Calculated properties

1. monoclinic RbNa$_3$Ag$_2$Bi$_2$ (space group Pm): r²SCAN+rVV10 calculated band gap 0.54 eV
2. triclinic C$_9$H$_{15}$N$_5$O$_3$ (space group P-1): hybrid DFT (HSE06) calculated band gap 3.04 eV